Computed values

Crystal & Symmetry & Case & Functional & Result \\
\hline
Fe2Co3Si & P-3m1 & elements: metals & r²SCAN & lowest energy change on exchanging the positions of two dissimilar atoms 0.32 eV \\
Ba$_3$SeO$_6$ & R$\bar{3}$ & - & r2SCAN+rVV10 & crystal density 6.23 g/cm³; signed distance to the hull of all other phases (positive above) -18 meV per atom; E$_{coh}$ per atom 4.96 eV per atom \\
copper gallium aluminum telluride Cu$_2$GaAlTe$_4$ & C2 & - & r2SCAN+rVV10 & E$_f$ -0.36 eV per atom \\
InSnTe2 & R-3m & - & r²SCAN & shear modulus of elasticity 16 GPa; Young's modulus 43 GPa \\
Pt$_3$SnBi$_5$ intermetallic & P31m & - & GGA-PBEsol & calculated energy band gap 0.00 eV \\
cerium zirconium oxide CeZr$_{11}$O$_{24}$ & P1 & - & HSE & calculated energy band gap 3.91 eV \\
barium palladium arsenide BaPd$_2$As$_2$ & I4/mmm & - & r²SCAN & crystal density 7.82 g/cm³; signed distance to the hull of all other phases (positive above) -15 meV per atom; E$_{coh}$ per atom 4.05 eV per atom; N(E$_F$) 0.40 per eV per atom \\
W3Si4 & I4/mmm & - & r2SCAN+rVV10 & calculated energy band gap 0.00 eV \\